| Crystal | Symmetry | Theory | Remark | Excess enthalpy over a mechanical mixture of P4/mmm BaSrTi2O6 and P4/mmm BaCaTi2O6 [meV atom⁻¹] |
|---|---|---|---|---|
| Ba2SrCaTi4O12 | I4/mmm | DFT-PBEsol | doubtful: it includes the strain energy of another functional's geometry | 0.883 |